First-principles data

| Compound | Symmetry | Case | Theory | Remark | Result |
|---|---|---|---|---|---|
| Zr2Ni4GaSb | C2/m | - | r2SCAN | - | computed band gap 0.00 eV |
| HfTiSe3Te | P21/m | V substituting for Ti, 1 in 4 | PET-OMat-S (machine-learned potential) | doubtful: it includes the strain energy of another functional's geometry | substitution energy 1.54 eV |
| Fe2P2O7 | P21/c | - | HSE06 | - | shortest distance between two atoms 1.517 Å |
| Hg1 S1 Te3 Zn3(112̄0) surface | P3m1 | 6.4 Å film | r2SCAN | - | ionization energy 5.63 eV |
| Al1 Mg2 Na1 Se4(100) surface | I4̄2m | 15.7 Å film | SOGGA | - | ionization energy 5.52 eV |
| Au2 Cu2 Sb1 Sn1 | I4mm | neutral vacancy on the Au sublattice (next to 1 Au, 4 Cu, 4 Sb and 1 Sn), 30-atom cell | r2SCAN | - | mean outward shift of the defect site's first shell of neighbours -0.096 Å; largest shift of a host atom 0.208 Å |
| Zr2TiN | P63/mmc | (10-10) surface, 11.0 Å film | HISS | - | work function 3.27 eV |
| Ni1 Sb1 Sn1 | R3̄m | - | MACE-MPA-0 (machine-learned potential) | - | shear modulus (Hill average) 16.34 GPa; Young's modulus (Hill average) 46.02 GPa; elastic constant C11 105.3 GPa; elastic constant C12 71.54 GPa; elastic constant C13 75.19 GPa; elastic constant C33 99.64 GPa |
| InAlSe2 | P-1 | (010) surface, 15.1 Å film | PET-MAD-S 1.6 (machine-learned potential) | - | surface energy 0.16 J/m2 |
| Cu1 Hf4 Rh1 Ti3 Zr3 | R3m | - | SOGGA | - | formation energy -0.09 eV/atom |
| Co1 Ge1 Mg1(100) surface | P4/nmm | 5.8 Å film | PBEsol | - | computed band gap 0.00 eV |
| Ag1 Cl1 Hg1 S1 | Pmma | - | BEEF-vdW | - | mean electron effective mass 0.37 m_e |
| Cu1 Ni1 Sb2(101̄0) surface | P3̄m1 | 7.0 Å film | PBEsol | - | computed band gap 0.00 eV |
| Mg1 P1 Pd3 | - | film, in (010) orientation,, about 8 Å thick (on the ordered crystal's own axes), with Li for the outermost Mg | HSE06 | - | work function 4.35 eV |
| Ba2 Bi1 O6 Ta1 | R3̄ | La-for-Ta substitution, 1 in 4 | MACE-MPA-0 (machine-learned potential) | - | substitution energy 2.74 eV |
| Fe3Sn2Ge | P6/mmm | As substituting for Ge, 1 in 6 | PBEsol+DMFT | not the ground state | largest lasting moment of a d shell in the paramagnet 1.665 μB; largest instantaneous moment of a d shell 2.249 μB |
| Si1 Ti3 | Pm3̄n | neutral vacancy on the Si sublattice, 32-atom cell | PBEsol | - | density of states within about 0.4 eV of the Fermi level 1.407 states/eV per atom |
| BaNiGa2 | R-3m | (10-10) surface, 3.6 Å film | r2SCAN | - | mean distance to the nearest neighbour 2.567 Å; distance between the film's outermost nuclei 4.812 Å; shortest distance between two atoms 2.215 Å |
| Mn5Si3-type Y₅Si₃ | - | - | HSEsol | - | density of states within about 0.4 eV of the Fermi level 0.431 states/eV per atom |
| In3Ga2Sb5 | Cm | - | r2SCAN | - | lattice constant a 7.808 Å; lattice constant b 22.62 Å; lattice constant c 4.524 Å |
| As2 Ni7 Ta1(100) surface | I4/mmm | 7.3 Å film | HSE06 | - | computed band gap 0.00 eV |
| Al5 As1 P2 Sb2 | Imm2 | - | optB88-vdW | - | mean electron effective mass 0.35 m_e |
| C7 Ti1 Zr6 | C2/m | Sc-for-Zr substitution (site 1 of 3), 1 in 18 | r2SCAN+SOC | doubtful: it includes the strain energy of another functional's geometry | substitution energy 0.95 eV |
| DyVO4 | I41/amd | (110) surface, 5.0 Å film | PET-OMat-S+D3(BJ) (machine-learned potential) | - | surface energy 0.95 J/m2 |
| Cr3 Hf1 N6 Ti2 | P3m1 | neutral vacancy on the N sublattice (site 5 of 6), 48-atom cell | r2SCAN | - | density of states within about 0.4 eV of the Fermi level 0.288 states/eV per atom; spin polarisation near the Fermi level -7.29 %; net spin moment of the cell 29.79 μB; largest spin moment on one atom 2.522 μB |
| In1 Sc1 Te2(101̄0) surface | R3̄m | 10.8 Å film | N12 | - | density of states within about 0.2 eV of the Fermi level 0.357 states/eV per atom |
| ScHf2Zr4 | R-3m | - | PET-OMAD-S (machine-learned potential) | - | formation energy 0.00 eV/atom |
| Mg1 Sn5(101̄0) surface | P6̄2m | 19.7 Å film | HSE06 | - | work function 4.09 eV |
| La2InSi2 | P4/mbm | neutral La-on-In antisite, 30-atom cell | r2SCAN | - | mean outward shift of the defect site's first shell of neighbours -0.047 Å; largest shift of a host atom 0.182 Å |
| In2 O6 Si1 Zn1 | R3̄ | Fe-for-Si substitution, 1 in 4 | r2SCAN | - | substitution energy 4.97 eV |
| Ba4 I2 S1 Te1 | Cmmm | - | LDA | - | computed band gap 0.00 eV |
| A15 Nb₃Bi | - | Cd-for-Bi substitution, 1 in 8 | r2SCAN | - | lattice constant a 5.347 Å; mean distance from the doped site to its 12 nearest neighbours 2.972 Å; change in volume per atom -0.264 % |